First-principles data

formula; symmetry; system; theory; remark; result
zirconium(III) nitride; Fm-3m; Ge diffusing by the vacancy mechanism, on N's site, paired with a vacancy of N; optB86b-vdW on r2SCAN geometries; "not checked against measurements; activation energies built on it missed their lab check"; "migration barrier in all three dimensions 3.42 eV; maximum saddle-point energy of the dopant-moving jumps, with the lowest dopant–vacancy pair as zero 3.37 eV"
diffusion of the Ni self-interstitial along the coincidence interface of Pnma NiSi(010) with Ta-terminated WC-type TaN(0001); -; matched at 5:19 surface cells, rotated by 7.4°, TaN strained by 3.5% and -3%; RPBE; "the same calculation in r2SCAN missed its lab check; an idealized interface; the defect's lowest form includes an antisite, and might come apart; a path might leave an antisite behind"; "migration barrier along [100] 1.70 eV; migration barrier along [00-1] 1.70 eV; lowest activation energy for migration along the boundary minus that in the bulk -0.17 eV; migration barrier in the easiest direction minus the bulk's, plus the segregation energy -1.39 eV"
Nb4N3; I4/mmm; migration of the Cd interstitial; r²SCAN; not checked against measurements; "in-plane migration barrier, (001) plane 3.05 eV; upper bound on the migration barrier for three-dimensional diffusion 3.92 eV; transition-state solution energy of Cd, highest saddle, vs. elemental bulk Cd 10.29 eV"
wolfram; Im-3m; Y diffusing by the vacancy mechanism, on W's site, paired with a vacancy of W; PBEsol on r2SCAN geometries; not checked against measurements; "migration barrier in all three dimensions 1.98 eV; maximum saddle-point energy of the dopant-moving jumps, with the lowest dopant–vacancy pair as zero 0.45 eV; solute–vacancy binding energy (positive = attractive) 0.54 eV"